TaW3Ge2Si6 (space group Cm); r2SCAN; density of states within about 0.4 eV of the Fermi level: 0.226 states/eV per atom
VWN2 (space group Pmm2), under 10 GPa pressure; PBEsol; density of states within about 0.2 eV of the Fermi level: 0.454 states/eV per atom; mean Fermi velocity: 4.171 10⁵ m/s
SiCO4 (space group P21); PBE0@PBE; theoretical band gap: 9.4 eV
TiMg (space group Pm-3m); r2SCAN+rVV10; density of states within about 0.2 eV of the Fermi level: 0.727 states/eV per atom; mean Fermi velocity: 2.421 10⁵ m/s